Crystal	Space group	Case	Method	Remark	Result
HfZrO4	C2/m	-	DFT-HSE06	-	theoretical band gap 6.16 eV
BCuPt₂(1 0 0) surface	Immm	-	DFT-r2SCAN	-	surface energy 1.55 J/m2
Mg₃O₁₂Si₄(0 1 0) surface	Cc	-	r2SCAN+rVV10	perhaps lowered by a distortion	surface energy 1.38 J/m2
Ga₂Sr₇Te₈	R3̄m	-	DFT-HSE06	-	theoretical band gap 0.00 eV
Bi₂In₂Lu₂S₉	P2₁/m	-	r2SCAN+rVV10	-	theoretical band gap 2.13 eV
BaO₄Sr	C2/m	start: r²SCAN	G0W0 from r2SCAN	-	least direct gap by G0W0 from r2SCAN 5.78 eV; excess of the least direct gap over the band gap by G0W0 from r2SCAN 0.00 eV
H4TeO5	C2/c	-	DFT-HSE06	-	volume 9.7 Å³/atom
Rb2MgSiTe2Se2	P-421m	-	r2SCAN+rVV10	-	shear modulus 12 GPa; Young's modulus 31 GPa
InLa₃N₄Th₂(101̄8) surface	P6₃/mmc	-	DFT-r2SCAN	-	work function 2.51 eV
Sc7Pd39AlSn8Si	Imm2	-	DFT-r2SCAN	-	magnetic moment 0.00 μB/atom
HNb₆Sb₄Te₁₀	Cm	spin-paired calculation	r2SCAN+rVV10	-	density 7.93 g/cm³; cohesive energy 4.18 eV/atom; states at Fermi level 0.325 per eV per atom
BaZnSiO₄ (barium zinc orthosilicate)	P6₃	(101̄0)-oriented surface	DFT-r2SCAN	-	ionization potential 6.06 eV
Sr3MoO6	R-3	-	DFT-r2SCAN	-	formation energy -2.85 eV/atom
Ag₂Pt(0 5 1) surface	Immm	-	r2SCAN+rVV10	-	surface energy 1.51 J/m2
SrLaZnNbO6	P21	(10-2) surface	DFT-r2SCAN	-	surface energy 1.19 J/m2
CuMoO₄ (cupric molybdate)	C2/c	-	r2SCAN+U	-	magnetic moment 0.17 μB/atom
O₅VW(0 0 1) surface	C2/m	-	r2SCAN+U+rVV10	-	ionization potential 7.22 eV
GaAsO₄ (gallium(III) arsenate)	I4̄	-	DFT-HSE06	-	theoretical band gap with spin-orbit coupling 5.72 eV; energy above competing phases -88 meV/atom
BFe₃O₆(1 2 1) surface	Pnma	on: cation	r2SCAN+U	with the H2O split	adsorption energy of H2O on a metal or metalloid ion -1.83 eV
As₄O₁₇SrV₅	P4	-	r2SCAN+U	-	density 3.99 g/cm³
Ba₂C₉Sr₄	C2/m	-	DFT-HSE06	-	theoretical least direct gap 1.43 eV; theoretical band gap with spin-orbit coupling 1.27 eV
Ba₆F₄₂KSi₆Ta	R3̄	-	DFT-r2SCAN	-	volume 13.2 Å³/atom
AgIrO₂	R3̄m	-	DFT-HSE06	-	theoretical band gap 1.53 eV
BaCsH₃	Pnma	-	DFT-r2SCAN	-	shear modulus 8 GPa; Young's modulus 21 GPa
BaBeTe2	I-42d	-	HSE06+D3	-	theoretical band gap 1.25 eV
As₃InMgSn	Imm2	-	r2SCAN+rVV10	-	magnetic moment 0.00 μB/atom
Zr16Co2As17	P-3m1	-	DFT-r2SCAN	-	formation energy -1.21 eV/atom
HMo₅TaTe₈	P1̄	-	DFT-r2SCAN	-	volume 25.0 Å³/atom
O₁₄Te₁₂Th₁₃	P4/nmm	-	r2SCAN+rVV10	-	formation energy -3.03 eV/atom
HfTi4Ni15	P4/m	interstitial C	DFT-r2SCAN	-	binding energy of one added C atom -1.93 eV; volume that one added C atom takes up 9.7 Å³; change of the cell's net moment with one C atom added 0.00 μB
Cs₂S₃Sc₆Se₆(0001) surface	P3̄1m	-	r2SCAN+rVV10	-	surface energy 0.34 J/m2
AsRhSe	P2₁	-	DFT-HSE06	-	theoretical least direct gap 1.25 eV; theoretical band gap with spin-orbit coupling 1.10 eV